{"compound": "InGa5Sb6", "space_group": "R3", "system": "+1% biaxial strain in the (0001) plane", "method": "r2SCAN", "minimum optical phonon frequency ω_min at the Γ point (imaginary modes negative) [cm⁻¹]": 39.86}
{"compound": "1T-hafnium diselenide", "space_group": "P3̄m1, no. 164", "system": "at 1.5 GPa", "method": "r2SCAN+D3(BJ)", "minimum optical phonon frequency ω_min at the Γ point (imaginary modes negative) [cm⁻¹]": 109.7}
{"compound": "Ag₂BaCaZn₂", "space_group": "P3̄m1, no. 164", "method": "PET-OMAD-S (machine-learned potential)", "minimum optical phonon frequency ω_min at the Γ point (imaginary modes negative) [cm⁻¹]": 58.33}
{"compound": "Al₃LaNi", "space_group": "I4̄m2, no. 119", "method": "r2SCAN", "minimum optical phonon frequency ω_min at the Γ point (imaginary modes negative) [cm⁻¹]": 53.57}
{"compound": "LaRhSi", "space_group": "P4/nmm, no. 129", "method": "r2SCAN", "remark": "doubtful: it relaxed to a cell whose proportions differ from the given one's by over 8%", "minimum optical phonon frequency ω_min at the Γ point (imaginary modes negative) [cm⁻¹]": 99.34}
{"compound": "CdHgMgSe₃", "space_group": "Cm, no. 8", "method": "r2SCAN", "minimum optical phonon frequency ω_min at the Γ point (imaginary modes negative) [cm⁻¹]": 29.27, "lattice thermal conductivity (κxx + κyy + κzz)/3 at 300 K [W/(m·K)]": 1.554, "average lattice thermal conductivity of the isotopically pure crystal at 300 K [W/(m·K)]": 1.568}
{"compound": "HfRhCuSn", "space_group": "F-43m", "method": "PBEsol", "minimum optical phonon frequency ω_min at the Γ point (imaginary modes negative) [cm⁻¹]": 104.2}
{"compound": "La3Al2", "space_group": "Immm", "method": "HSE06", "minimum optical phonon frequency ω_min at the Γ point (imaginary modes negative) [cm⁻¹]": -42.52}
{"compound": "AgScZn₂", "space_group": "Fm3̄m, no. 225", "method": "r2SCAN", "minimum optical phonon frequency ω_min at the Γ point (imaginary modes negative) [cm⁻¹]": 130.2}
{"compound": "F₆InSb", "space_group": "C2/m, no. 12", "method": "SevenNet-l3i5+D3(BJ) (machine-learned potential)", "minimum optical phonon frequency ω_min at the Γ point (imaginary modes negative) [cm⁻¹]": -46.21}
{"compound": "Cd₄SSe₂Te₃Zn₂", "space_group": "P1, no. 1", "system": "+2% biaxial strain in the (100) plane", "method": "Stillinger-Weber (force field)", "minimum optical phonon frequency ω_min at the Γ point (imaginary modes negative) [cm⁻¹]": 64.24}
{"compound": "HfMnPd₂", "space_group": "I4/mmm, no. 139", "method": "PET-OMat-S (machine-learned potential)", "minimum optical phonon frequency ω_min at the Γ point (imaginary modes negative) [cm⁻¹]": 116.7}
{"compound": "PbO", "space_group": "I4/m", "method": "LDA", "minimum optical phonon frequency ω_min at the Γ point (imaginary modes negative) [cm⁻¹]": 14.96}
{"compound": "beta-tin", "space_group": "I4₁/amd, no. 141", "system": "+1.5% uniaxial strain along [100]", "method": "r2SCAN", "minimum optical phonon frequency ω_min at the Γ point (imaginary modes negative) [cm⁻¹]": 46.49}
{"compound": "AgMoRu₅W", "space_group": "Amm2, no. 38", "method": "PBEsol", "minimum optical phonon frequency ω_min at the Γ point (imaginary modes negative) [cm⁻¹]": 105.6, "dimensionless electron–phonon coupling λel-ph": 0.389, "electronic mean free path ℓ at 300 K [nm]": 5.086}
{"compound": "Se₅SiSr₂", "space_group": "Cm, no. 8", "method": "PBEsol", "minimum optical phonon frequency ω_min at the Γ point (imaginary modes negative) [cm⁻¹]": 30.92}
{"compound": "Cu2ZnZrSe4", "space_group": "I-42m", "method": "PBEsol", "minimum optical phonon frequency ω_min at the Γ point (imaginary modes negative) [cm⁻¹]": 44.49}
{"compound": "Cr₇Ge", "space_group": "Pm3̄, no. 200", "system": "-1% biaxial strain in the (001) plane", "method": "PBEsol", "minimum optical phonon frequency ω_min at the Γ point (imaginary modes negative) [cm⁻¹]": 160.7}
{"compound": "Au₃InSb₂", "space_group": "I4/mmm, no. 139", "method": "SevenNet-l3i5 (machine-learned potential)", "minimum optical phonon frequency ω_min at the Γ point (imaginary modes negative) [cm⁻¹]": 15.61}
{"compound": "MnTa₅", "space_group": "P4/mmm, no. 123", "method": "r2SCAN", "minimum optical phonon frequency ω_min at the Γ point (imaginary modes negative) [cm⁻¹]": 64.51}
{"compound": "As₂RbTa", "space_group": "I4̄2d, no. 122", "system": "on the lattice of KTaAs2", "method": "PBEsol", "minimum optical phonon frequency ω_min at the Γ point (imaginary modes negative) [cm⁻¹]": -25.21}
{"compound": "Hf₂Na₂O₅", "space_group": "C2/m, no. 12", "system": "+0.75% uniaxial strain along [100]", "method": "PBEsol", "minimum optical phonon frequency ω_min at the Γ point (imaginary modes negative) [cm⁻¹]": 44.87, "ε∞ (isotropic average)": 3.064, "direction-averaged n(0)": 1.750}
{"compound": "Cd₅MgTe₆", "space_group": "C222, no. 21", "system": "+4.5% shear strain between [010] and [001]", "method": "SevenNet-l3i5 (machine-learned potential)", "minimum optical phonon frequency ω_min at the Γ point (imaginary modes negative) [cm⁻¹]": 27.89}
{"compound": "Mo₃Ni₂", "space_group": "C2/m, no. 12", "method": "PBEsol", "minimum optical phonon frequency ω_min at the Γ point (imaginary modes negative) [cm⁻¹]": 123.7}
{"compound": "In₅P₄Sb", "space_group": "Cm, no. 8", "system": "+3% uniaxial strain along [100]", "method": "PBEsol", "minimum optical phonon frequency ω_min at the Γ point (imaginary modes negative) [cm⁻¹]": 41.11}
{"compound": "L12 TiIr3", "space_group": "Pm-3m", "method": "SevenNet-0 (machine-learned potential)", "minimum optical phonon frequency ω_min at the Γ point (imaginary modes negative) [cm⁻¹]": 73.07}
{"compound": "BaCaNi", "space_group": "P2₁/m, no. 11", "method": "GAM", "minimum optical phonon frequency ω_min at the Γ point (imaginary modes negative) [cm⁻¹]": 51.79}
{"compound": "Al₄N₃P", "space_group": "Cm, no. 8", "method": "PBEsol", "minimum optical phonon frequency ω_min at the Γ point (imaginary modes negative) [cm⁻¹]": 140.6}
{"compound": "GePt₄Si₃", "space_group": "Pm, no. 6", "method": "HSE06", "minimum optical phonon frequency ω_min at the Γ point (imaginary modes negative) [cm⁻¹]": 16.47}
{"compound": "magnesium hafnate (MgHfO₃)", "space_group": "C2/m, no. 12", "method": "SevenNet-0+D3(BJ) (machine-learned potential)", "minimum optical phonon frequency ω_min at the Γ point (imaginary modes negative) [cm⁻¹]": 50.84}
{"compound": "Al₂TiW₂", "space_group": "P4/mbm, no. 127", "method": "HSE06", "minimum optical phonon frequency ω_min at the Γ point (imaginary modes negative) [cm⁻¹]": 76.40}
{"compound": "BaFLiS", "space_group": "P4/nmm, no. 129", "method": "r2SCAN", "minimum optical phonon frequency ω_min at the Γ point (imaginary modes negative) [cm⁻¹]": 82.10, "ε∞ (isotropic average)": 3.593, "direction-averaged n(0)": 1.895, "optical birefringence (extraordinary minus ordinary)": -0.067}